First-principles data

formula; symmetry; case; functional; remark; result
(2×1) reconstruction of clean Ge(001); -; band of the Ge-H stretch of GeH bonded to three Ge (one mode per cell) at the reacting site after the step SiH3CH3(g) → SiH2CH3* + H* (at the two atoms of one dimer (bare Ge and bare Ge)), 2.6 nm² cell; rev-vdW-DF2; the product may have lower forms; harmonic wavenumber 1937 cm-1
scandium and hydrogen co-doped monoclinic ZrO2 (P21/c) with cation-site and anion-site dopant fractions of 6.25% and 3.12% respectively; -; stress-free, one quasi-random Zr30Sc2O62H2 cell; r²SCAN+rVV10; -; "mean Born effective charge of Sc 3.92 e; mean Born effective charge of Zr 5.26 e; mean Born effective charge of O -2.64 e; mean Born effective charge of H -0.92 e"
gaseous TiCl3(hfac); -; name: trichloro(hexafluoroacetylacetonato)titanium; ωB97M-V//ωB97X-D3(BJ); -; "change in the cation's energy on relaxing from the neutral's geometry -0.64 eV; change in the anion's energy on relaxing from the neutral's geometry -0.58 eV"
a shorted capacitor of tetragonal (P42/nmc) Hf0.5Zr0.5O2 (100) between Ir(110) electrodes; -; 8 cation planes thick, ordered alloy, clamped to the polar phase's lattice, pseudocubic indices, fourfold axis in the plane along the polar phase's long axis, fcc Ir strained to fit the film, abrupt single-domain model; PBEsol on r²SCAN+rVV10 geometries; not checked against measurements; out-of-plane electric field in the film (magnitude) 0.0 MV/cm
amorphous In-Ga-Zn oxide (In:Ga:Zn = 2:1:3); -; "O atom (bonded to 2 In and 2 Zn; 2.67 Å from the defect) at an O vacancy holding two H (charge +2; as one H on metal and a hydroxyl; the missing O was bonded to 3 In and 1 Zn; nearest metals In at 2.0 Å, Zn at 2.3 Å, In at 2.4 Å, In at 2.8 Å and Zn at 2.8 Å)"; r²SCAN; "such values missed their lab check; a learned potential made the glass"; "quadrupole coupling C_Q of ¹⁷O -2.30 MHz; field-gradient asymmetry η 0.66"
monoclinic ZrO2; P21/c; Zn replacing Zr (Zn_Zr), charge -1, spin 1/2, about C1 symmetry, nucleus: Zr with 7 O at 2.06 to 2.28 Å, 2.13 Å from the atom with the most spin; DD-PBE0 on HSE06 geometries; "this charge is never the stable one; the isotropic part is numerically unsure by about 3 MHz; the isotropic part lacks core polarization"; isotropic ⁹¹Zr hyperfine coupling a 9.76 MHz
CuAu-I ordered InGaAs2; P-4m2; Cr on Ga's site, net spin 3 μB at charge 0 and 4 μB at charge -1; HSE06; "from an extrapolated curve; such barriers missed their lab check, and real ones can be far lower"; classical capture barrier from the configuration-coordinate curves (hole capture at charge -1) 0.11 eV
amorphous In-Zn oxide (In:Zn = 1:5); -; "O atom (neighbours Zn at 1.97 Å (which has 4 O), Zn at 2.01 Å (4 O), Zn at 2.01 Å (4 O), Zn at 2.10 Å (4 O); 2.02 Å from the defect) at an O vacancy (charge +2; the missing O was bonded to 4 Zn; nearest metals Zn at 1.9 Å, Zn at 2.0 Å, Zn at 2.1 Å, Zn at 2.9 Å and Zn at 3.3 Å), 1 eV broadening, energy scale calibrated to ZnO's measured peak"; r²SCAN with a full core hole; "not checked against measurements; a learned potential made the glass"; "peak cross-section of the O K-edge absorption (1st of 2 peaks) 1.27 Mb; peak cross-section of the O K-edge absorption (2nd of 2 peaks) 0.44 Mb"